Computed values

- clean RuAl(110), surface Ru atom (bonded to 6 Al and 4 Ru, and to I of the adsorbate; 0.1 Å above the adsorbate-free surface's top heavy atom; one of 2 alike) beside reacted HI (split into I (on Ru) and H (on Ru)), coverage 1.00 per nm²: RPBE ΔSCF on r²SCAN+rVV10 geometries (remark: its lab check passed, but had no case like this; its calibration, in a metal, may not carry over; other products may be lower) Ru 3d5/2 core-level binding energy (CLBE, Fermi-level reference, aligned to one measured peak) 278.74 eV
- (0001) face of ruthenium with 25% of its hcp hollows filled by oxygen in a 2×2 superstructure, surface Ru atom (bonded to O and 9 Ru, and to Zn of the adsorbate; 1.1 Å below the adsorbate-free surface's top heavy atom; one of 3 alike) beside the adsorbed product of the step ZnEt2 → ZnEt* + Et*, coverage 0.99 per nm²: r²SCAN ΔSCF on r²SCAN+rVV10 geometries (remark: its lab check passed, but had no case like this; the product may have lower forms) Ru 3d5/2 core-level binding energy (CLBE, Fermi-level reference, aligned to one measured peak) 280.02 eV, Ru 3d5/2 CLS relative to the substrate component 0.02 eV, Ru 3d5/2 BE shift from the substrate line (initial-state part only) 0.08 eV, final-state component of the Ru 3d5/2 CLS (referenced to the substrate line) -0.06 eV
- clean NiSi(010) (Pnma setting, b the shortest axis), Ru atom (bonded to 4 O, and to Ni of the surface) of intact adsorbed RuO4, coverage 0.89 per nm²: RPBE ΔSCF on r²SCAN+rVV10 geometries (remark: its lab check passed, but had no case like this; the thin slab distorts; the surface is metastable, as it has a lower form; partly dissociated, with a bond stretched by over 18%; its calibration, in a metal, may not carry over; at best metastable, as a reacted form is lower; about the mean of a spin-split line; less sure for a transition metal in a compound) Ru 3d5/2 core-level binding energy (CLBE, Fermi-level reference, aligned to one measured peak) 280.70 eV
- clean TiN(100), Ru atom (in O3Ru; bonded to 3 O, and to N of the surface) of the adsorbed product of the step RuO4 → RuO3* + O*, coverage 0.86 per nm²: PBEsol ΔSCF on r²SCAN+rVV10 geometries (remark: its lab check passed, but had no case like this; may be in another magnetic state; its calibration, in a metal, may not carry over; the product may have lower forms; less sure for a transition metal in a compound) Ru 3d5/2 core-level binding energy (CLBE, Fermi-level reference, aligned to one measured peak) 279.82 eV
- hydroxylated monoclinic HfO2(-111), with 2.3 terminal OH and 2.3 bridging OH per nm², Ru atom (bonded to 7 C) of intact adsorbed tricarbonyl(1,3-cyclohexadiene)ruthenium, coverage 0.76 per nm²: HSE06 ΔSCF on r²SCAN+rVV10 geometries (remark: its lab check passed, but had no case like this; its calibration, in a metal, may not carry over; less sure for a transition metal in a compound) Ru 3d5/2 BE (vs. E$_{vac}$ of the adsorbate-free surface, one-point calibration to experiment) 287.09 eV
- Si(111), with one H on each top Si atom, Ru atom (bonded to 4 O) of intact adsorbed RuO4, coverage 0.87 per nm²: r²SCAN ΔSCF on r²SCAN+rVV10 geometries (remark: its lab check passed, but had no case like this; its calibration, in a metal, may not carry over; at best metastable, as a reacted form is lower; a bond of the surface opens; less sure, as electrons probably drifted into a level that the hole pulls down; functionals disagree widely; less sure for a transition metal in a compound) Ru 3d5/2 BE (vs. E$_{vac}$ of the adsorbate-free surface, one-point calibration to experiment) 288.56 eV
- O(2×1)/Mo(110) with threefold-hollow adsorption at θ_O = 0.5, Ru atom (in C8H10O2Ru; bonded to 6 C, and to O and 2 Mo of the surface) of reacted tricarbonyl(2,3-dimethylbutadiene)ruthenium (split into C8H10O2Ru (on Mo and O) and CO (on Mo)), coverage 0.89 per nm²: r²SCAN ΔSCF on r²SCAN+rVV10 geometries (remark: its lab check passed, but had no case like this; its calibration, in a metal, may not carry over; other products may be lower; less sure for a transition metal in a compound) Ru 3d5/2 core-level binding energy (CLBE, Fermi-level reference, aligned to one measured peak) 280.64 eV
- OH-terminated amorphous SiO$_2$ (4.1 OH nm⁻²), Ru atom (in a molecule with no bond to the surface; bonded to 8 C) of intact adsorbed RuCpEt(CO)2, coverage 0.69 per nm²: r²SCAN ΔSCF on r²SCAN+rVV10 geometries (remark: its lab check passed, but had no case like this; one small patch, and a learned potential made the glass; the surface is metastable, as it has a lower form; its calibration, in a metal, may not carry over; less sure for a transition metal in a compound) Ru 3d5/2 BE (vs. E$_{vac}$ of the adsorbate-free surface, one-point calibration to experiment) 286.89 eV